DFT results

Formula; System; Functional; Remark; Result
N₂ adsorbed on Ru(0001) precovered with 3.1 Me-amd per nm²; 1.59 nm² cell, Me-amd: N,N'-dimethylacetamidinate; rev-vdW-DF2; -; "d_min(N–Ru), adsorbate N to surface Ru 1.91 Å; d(N–N) in the adsorbate 1.14 Å"
α-alumina; Zn(Al)–C(Al) pair, charge +3, spin 3/2, about C3 symmetry, nucleus: Al with 6 O at 1.84 to 2.00 Å, 1.86 Å from the atom with the most spin, mean of 3 alike; r2SCAN on HSE06 geometries; "a state with opposed spins is lower; the ground state is unsure; the isotropic part lacks core polarization"; "isotropic component of the aluminum-27 hyperfine interaction -6.63 MHz; b(²⁷Al) = (A∥ − A_iso)/2 0.35 MHz"
hexagonal ZnO (P63mc) with Bi substituting for 6.25% of the Zn atoms (2.6×10²¹ cm⁻³); periodic array of neutral dopants, at the undoped r2SCAN lattice, no spin-orbit coupling; TASK on r2SCAN geometries; not checked against measurements; "electron Fermi energy (EF − Ec) from the unperturbed host band structure at the same carrier concentration 1.711 eV; Fermi-level DOS of the undoped crystal in the rigid-band approximation (RBA) at the same electron density n 3.2e+21 per eV per cm³"
rutile germanium dioxide; Sc(Ge) center, charge 0, spin 1/2, about Cs symmetry, nucleus: Sc with 6 O at 1.96 to 2.16 Å, part of the defect, 2.16 Å from the atom with the most spin; PBEsol on HSE06 geometries; -; Voronoi spin population of the atom -0.006 electrons